First-principles data

compound  case  theory  remark  lower limit of the transition-state imaginary vibrational frequency [cm⁻¹]
amorphous SiO2 with 4.1 F per nm²  etch step (*O)2SiF2 + ClF3(g) → (*O)SiF3 + *OClF2 (ClF3 breaking the Si-O back bond), at the Si that starts bonded to F at 1.56, F at 1.58, O at 1.60 and O at 1.61 Å, whose 1.61 Å bond breaks, 1.45 nm² cell  r2SCAN+rVV10  one patch of a glass that a learned potential made; one site of one small amorphous model; the surface is metastable, as it has a lower form; so low a frequency is only rough  50